{"compound": "CuBi₂", "space_group": "No. 140", "method": "PBEsol", "electronic DOS in a window of about ±0.4 eV centered on the Fermi energy [states/eV per atom]": 0.490}